DFT results

ωB97X-D3(BJ) gives the saddle point for the gas-phase MoO2I2 + TiCl4 → MoO2ClI + TiCl3I ligand-exchange reaction (singlet path, step 1 of 2) a Ti–I distance (bond formed in the reaction) of 3.08 angstrom and a titanium-iodine bond order from Mayer analysis for the bond that the reaction forms of 0.33.
ωB97X-D3(BJ) gives the protolytic elimination of HI from TiHI3 + H2 to form TiH2I2 in the gas phase a r(Ti–I) of the reacting bond in the first reactant of 2.49 angstrom, a Ti-I Mayer BO (reacting bond, reactant 1) of 1.28, a Ti partial charge in the first reactant (Hirshfeld scheme) of 0.24 e, a r_H–H (reacting bond, reactant 2) of 0.76 angstrom and a Mayer bond index of the reacting H–H bond of the second reactant of 1.00.